First-principles data

1. ZnSnPSb (010) in No. 9, 12.7 Å thick layer: vdW-DF-cx (remark: doubtful: it includes the strain energy of another functional's geometry) surface formation energy 0.69 J m-2
2. Sc$_2$InAl$_2$N$_5$ in No. 44, neutral antisite Sc on the Al sublattice (site 1 of 2), 50-atom supercell: DD-r²SCANH+SOC calculated largest gap near E$_F$ 2.696 eV, calculated HOMO-LUMO gap 2.696 eV
3. LaRhIn (10$\bar{1}$0) in No. 189, 19.6 Å thick layer: MS0 density of states within about 0.2 eV of the Fermi energy 0.681 states/eV per atom
4. Sc$_5$In$_3$N$_8$ in No. 160, Al substitutional on In (site 1 of 3), sublattice concentration 1/9: DD-r²SCANH calculated largest gap near E$_F$ 1.897 eV, calculated HOMO-LUMO gap 1.897 eV
5. Na$_3$CrO$_4$, (100)-oriented film, thickness ≈ 10 Å, indices referred to the ordered cell, S substituted for the outermost O: MS-B86bl net spin moment 0.12 Bohr magnetons per atom
6. Ba$_2$PtPdGa$_6$ in No. 166, neutral Pt vacancy, 40-atom supercell: r²SCAN+SOC density of states within about 0.4 eV of the Fermi energy 0.331 states/eV per atom
7. RbGeF$_2$Cl in No. 11: PET-MAD-S 1.6 (machine-learned potential) VRH shear modulus G 5.99 GPa, E$_{Hill}$ 15.35 GPa, ν$_{VRH}$ 0.281, speed of sound (longitudinal, polycrystalline) 2.485 km s⁻¹, v$_t$ (polycrystal) 1.372 km s⁻¹, θ$_D$^el 157.4 K
8. Zr$_5$Al$_3$ (101) in No. 140, 12.0 Å thick layer: DFT-PBEsol E$_{vac}$ − E$_F$ 3.81 eV; vs experiment: Zr5Al3 (phase not stated): work function 3 eV (1550 K, approximate)
9. Ta$_3$FeS$_6$ in No. 182, Co substitutional on Fe, sublattice concentration 1/4: DFT-PBEsol density of states within about 0.4 eV of the Fermi energy 0.400 states/eV per atom, near-E$_F$ spin polarization 1.41 %, highest spin moment of any atom 0.493 μ_B
10. KMoPO5Cl in P4/nmm, (100) surface, 12.9 Å film: r²SCAN+rVV10 net spin moment 0.11 Bohr magnetons per atom
11. Mg$_3$In in No. 194, neutral antisite Mg on the In sublattice, 24-atom supercell: OFR2 density of states within about 0.4 eV of the Fermi energy 0.419 states/eV per atom
12. YScN$_2$ (001) in No. 141, 11.6 Å thick layer: rev-vdW-DF2 VBM depth below vacuum 3.55 eV